First-principles data

When the tetragonal Hf₂Ge(112)/orthorhombic LaGaO₃(110) interface is calculated with r2SCAN+rVV10, the shortest distance across is 1.96 Å and the interface dipole is 0.542 eV.